Simulation summary

Within r2SCAN+rVV10, the ligand transfer F* + SiCl4 → Cl* + SiFCl3, which hands Cl to a top Ga atom (originally bonded to 3 F and 2 O; already with 1 Cl in place of as many F) on fluorinated β-Ga2O3(010), with 11.6 F per nm² (1.37 nm² cell) (remark: the surface is metastable, as it has a lower form) is found to have a Cl-Ga distance at the transition state (a bond that the reaction forms) of 2.70 Å, a Si-F distance at the transition state (a bond that the reaction forms) of 2.26 Å, a Si-Cl distance at the transition state (a bond that the reaction breaks) of 2.15 Å, a F-Ga distance at the transition state (a bond that the reaction breaks) of 4.46 Å and a lower bound on the transition state's imaginary frequency of 86 cm-1.